trigonal lead manganese vanadium chloride (PbMnVCl6) (P-31c) by r²SCAN+U+rVV10 → electron effective mass in the ab plane 1.4 mₑ, c-axis electron effective mass 0.93 mₑ
rhombohedral titanium palladium carbide (Ti2PdC) (R-3m) by DFT-r2SCAN → ωp 3.81 eV, Fermi-surface rms average of vF 3.28 ×10⁵ m/s, electrical resistivity times electron MFP 11.7 ×10⁻¹⁶ Ω m², minimum unscreened plasma frequency 2.91 eV, maximum plasma energy ħω_p 4.18 eV, ρλ product along the best axis 9.77 ×10⁻¹⁶ Ω m²
HoPdSn (Pnma) by DFT-r2SCAN → formation energy -1.0 eV atom⁻¹
Ca3RhGa2 (Pnma) by DFT-r2SCAN → occupation n_4d per Rh atom 8.7, mean energy of the filled rhodium 4d states measured from the Fermi level -2.39 eV, occupation n_4s per Ga atom 1.6, mean energy of the filled gallium 4s states measured from the Fermi level -6.19 eV, occupation n_4p per Ga atom 2.8, mean energy of the filled gallium 4p states measured from the Fermi level -1.73 eV
Sc2As (Pnma) by DFT-r2SCAN → mean Bader atomic volume of scandium 14.3 Å³, mean Bader atomic volume of arsenic 31.3 Å³
orthorhombic C18H15Br2Sb (Fdd2) by r²SCAN+rVV10 → minimum C–H interatomic distance 1.08 Å, C–C nearest-neighbor distance 1.39 Å, minimum C–Sb interatomic distance 2.11 Å, minimum Sb–Br interatomic distance 2.66 Å
cubic potassium yttrium neptunium oxide (K4YNp3O12) (Im-3m) by DFT-r2SCAN → electron DOS effective mass 4.7 mₑ, effective density of states in the conduction band at 300 K 2.6e+20 cm⁻³, E(next same-spin CB) − E(lowest CB) 0.00 eV, hole effective mass mp* 7.9 mₑ, valence band DOS mass 5.7 mₑ, effective density of states at the valence band edge at 300 K 3.4e+20 cm⁻³
orthorhombic AcTeBr (Pnma) by r²SCAN+rVV10 → mh* along c 0.37 mₑ, hole effective mass along the b axis 1.2 mₑ, hole effective mass along a 2.2 mₑ